When a lanthanum substitutional on aluminum in zinc blende AlAs (N_defect = 1E+20 cm-3, zero defect charge) is calculated with r²SCAN + T-matrix and Boltzmann transport (remark: this method missed its lab check), the mean phonon-defect scattering rate τ⁻¹ at a frequency of 0.5 THz is 0.46 ns⁻¹, the mean phonon-defect scattering rate τ⁻¹ at a frequency of 1 THz is 540 ns⁻¹, the mean phonon-defect scattering rate τ⁻¹ at a frequency of 1.5 THz is 36 ns⁻¹, the mean phonon-defect scattering rate τ⁻¹ at a frequency of 2 THz is 53 ns⁻¹, the mean phonon-defect scattering rate τ⁻¹ at a frequency of 3 THz is 75 ns⁻¹ and the mean phonon-defect scattering rate τ⁻¹ at a frequency of 4 THz is 70 ns⁻¹. When the gas-phase dissociative electron attachment e⁻ + Hf(OMe)4(OH2) → Hf(OMe)3(OH2)⁻ (as loosely held pieces) + OCH3 is calculated with r²SCAN-D4//ωB97X-D3(BJ) (remark: not checked against measurements), the Eth (thermochemical, 0 K) is 4.70 eV. We ran transition-state theory on rev-vdW-DF2//r²SCAN+rVV10 (no better than guessing on published processes) on the initial uptake of bis(ethylcyclopentadienyl)ruthenium after the inhibitor bis(dimethylamino)dimethylsilane (100 Pa; a full layer wherever it stays) on Ru(0001) (bare) versus SiOCH, represented by methylated amorphous SiO2 with 2.8 Si–CH3 and 1.4 OH per nm² (precursor partial pressure 10 Pa) (remark: this method missed its lab check on sticking probabilities; first steps on ideal surfaces, not a film's selectivity; one patch of a glass that a learned potential made; the slab may have a lower form; this approach missed its lab check on selectivity; uptake on Ru(0001) is rough; uptake on SiOCH may be too high) and found that its decadic logarithm of the uptake rate ratio r(Ru(0001))/r(SiOCH) at 150 °C is 21.3, its decadic logarithm of the uptake rate ratio r(Ru(0001))/r(SiOCH) at 250 °C is 16.1 and its decadic logarithm of the uptake rate ratio r(Ru(0001))/r(SiOCH) at 350 °C is 12.8. When the reaction BH3* → BH2* + H* on Mo(110) precovered with 5.3 Cl per nm² (1.12 nm² cell) is calculated with harmonic transition-state theory on rev-vdW-DF2 (remark: this method missed its lab check on clean surfaces' barriers; any barrier to entering the layer is left out), the log10 of the reactive sticking probability at 300 °C, assuming no blocking by the layer is 0.0.